First-principles data

1. Ba2CeCo2O6 [C2/m]: r²SCAN+U nearest-neighbour bond length d(Co–O) 1.83 Å, nearest-neighbour bond length d(Ce–O) 2.25 Å, nearest-neighbour bond length d(Ba–O) 2.69 Å
2. Rb4AuI2Cl [P2/m]: r²SCAN+rVV10 nearest-neighbour bond length d(Rb–Cl) 3.35 Å, nearest-neighbour bond length d(Rb–Au) 3.43 Å, nearest-neighbour bond length d(Rb–I) 3.58 Å